compound, symmetry, case, theory, remark, theoretical largest spacing between adjacent energy levels near the Fermi level [eV], theoretical E_gap (HOMO-LUMO) [eV]
monoclinic Ge2N2O, "Cm, #8", "substitutional Rh impurity at the Ge site (RhGe), sublattice concentration 1/12", DFT (PBEsol), doubtful: it relaxed to a cell whose proportions differ from the given one's by over 8%, 0.438, 0.438
monoclinic Ca2Br3Cl, "Pm, #6", -, HSE06@PBE, -, 5.953, 5.953